hydroxylated monoclinic HfO2(-111), with 2.3 terminal OH and 2.3 bridging OH per nm², O atom (in C6H14O2Ti; bonded to C and Ti) of the adsorbed product of the step O-H* + O-Ti(OiPr)3* → (O)2Ti(OiPr)2* + iPrOH (earlier: Ti(OiPr)4 binds at O-H and loses OiPr as iPrOH), coverage 0.76 per nm² by r2SCAN+rVV10 (remark: the product may have lower forms) -> length of the O–C bond 1.42 Å, length of the O–Ti bond 1.79 Å, vertical position with respect to the top non-H surface atom prior to adsorption 2.0 Å
4H-carborundum, Al on the Si site complexed with O in an interstitial position (Al_{Si}–O_{i}), 4H polytype, charge state 0, point group Cs by PBEsol at r2SCAN's lattice -> length of the defect's O-C bond 1.373 Å
bare W(110) surface, O atom (in CH3O; bonded to C, and to W of the surface) of reacted Si(nPr)(OMe)3 (split into C5H13O2Si (on W) and CH3O (on W)), 0.67 nm⁻² coverage by r2SCAN+rVV10 (remark: other products may be lower) -> length of the O–C bond 1.41 Å, interatomic distance of the O-W bond (adsorbate to substrate) 1.91 Å, vertical position with respect to the top non-H surface atom prior to adsorption 2.1 Å
hydroxylated (001) surface of anatase TiO2 with 4.7 terminal OH groups per nm², O atom (bonded to C, and to Ti of the surface) of intact adsorbed MeCHO, 0.78 nm⁻² coverage by r2SCAN+rVV10 (remark: the real surface's full reconstruction is left out; at best metastable, as a reacted form is lower) -> length of the O–C bond 1.22 Å, interatomic distance of the O-Ti bond (adsorbate to substrate) 2.30 Å, vertical position with respect to the top non-H surface atom prior to adsorption 0.5 Å